Calculated properties

the reaction MoCl5* + AlH3* → AlH3Cl* + MoCl4* on Mo(110) by harmonic transition-state theory on optB88-vdW//rev-vdW-DF2 (remark: the same calculation in rev-vdW-DF2 missed its lab check on barriers; only an estimate, as no saddle converged) → 200 °C forward rate constant per site at unit coverages, log10(k/s⁻¹) 7.7, 300 °C forward rate constant per site at unit coverages, log10(k/s⁻¹) 8.6, 400 °C forward rate constant per site at unit coverages, log10(k/s⁻¹) 9.2